Simulation summary

BN (F-43m), interstitial Zn, neutral
functional: PBEsol (partly with r2SCAN force constants) + T-matrix
remark: not checked against measurements; from a small supercell, whose images affect the defect strongly
lowest-lying phonon scattering resonance frequency, phase-shift derived, sharp or broad: 5.5 THz

c-silicon, substitutional Bi (Bi_Si), in the q = +1 charge state
functional: HSE06 (partly with r2SCAN force constants) + T-matrix
remark: not checked against measurements; from a small supercell, whose images affect the defect strongly
lowest-lying phonon scattering resonance frequency, phase-shift derived, sharp or broad: 2.1 THz

β-gallium oxide (C2/m, No. 12), Be atom occupying a Ga lattice site (Be_Ga), tetrahedrally coordinated Ga site, charge state +1
functional: PBEsol (partly with r2SCAN force constants) + T-matrix
remark: not checked against measurements; the defect's scattering is probably a little low; a charged defect's resonance can depend on the cell's size
lowest-lying phonon scattering resonance frequency, phase-shift derived, sharp or broad: 2.8 THz

indium gallium zinc oxide (R3m, No. 160), Li atom occupying a Zn lattice site (Li_Zn), ordered host, defect in charge state -1
functional: PBEsol (partly with r2SCAN force constants) + T-matrix
remark: not checked against measurements; the defect's scattering is probably a little low; a charged defect's resonance can depend on the cell's size; the real, disordered material conducts heat much less well
lowest-lying phonon scattering resonance frequency, phase-shift derived, sharp or broad: 4.7 THz